orthorhombic K4Ca2Cd2Bi3Sb (space group No. 42); PET-MAD-S 1.6 (machine-learned potential); arithmetic mean of the Voigt and Reuss shear moduli 13.07 GPa; Hill Young's modulus EH 32.14 GPa; ω_max(Γ) of the simulation cell 201.1 cm⁻¹; enthalpy of mixing ΔH_mix from the P-4m2 end members K2CaCdSb2 and K2CaCdBi2 -1.234 meV per atom; Hill-averaged Poisson ratio 0.230; aggregate compressional wave velocity VP 2.831 km/s
AgAlSeTe (space group Cc); PET-OMAD-S (machine-learned potential); arithmetic mean of the Voigt and Reuss shear moduli 16.93 GPa; Hill Young's modulus EH 45.84 GPa; ω_max(Γ) of the simulation cell 340.0 cm⁻¹; Hill-averaged Poisson ratio 0.353; aggregate compressional wave velocity VP 3.766 km/s; S-wave velocity of the polycrystalline material 1.793 km/s